Simulation summary

[ωB97M-V//ωB97X-D3(BJ)] gas-phase dissociative ionization e⁻ + Rh(EtCp)(C2H4)2 → Rh(EtCp)(C2H4)⁺ + C2H4 + 2 e⁻ (remark: not checked against measurements): thermochemical threshold energy at 0 K = 8.00 eV
[PBEsol] the (43-74) twin boundary in hcp Ru (remark: the same calculation in r2SCAN missed its lab check; a lower structure may exist; may depend on the cell's size): grain boundary energy = 2.134 J/m²
[B2GP-PLYP-D3(BJ)//ωB97X-D3(BJ)] gas-phase dissociative ionization e⁻ + HfCl4(PMe3) → HfCl3(PMe3) + Cl⁺ + 2 e⁻ (remark: not checked against measurements): thermochemical threshold energy at 0 K = 18.04 eV
[LAK on r2SCAN geometries] amorphous-phase InGaZnO4, O atom (bonded to 3 In and 1 Ga; 3.24 Å from the defect) at an O vacancy (charge 0; the missing O was bonded to 3 In and 1 Zn; nearest metals Zn at 1.6 Å, In at 1.6 Å, In at 2.3 Å, In at 2.5 Å and Ga at 3.6 Å) (remark: such values missed their lab check; a learned potential made the glass): quadrupole coupling C_Q of ¹⁷O = 1.74 MHz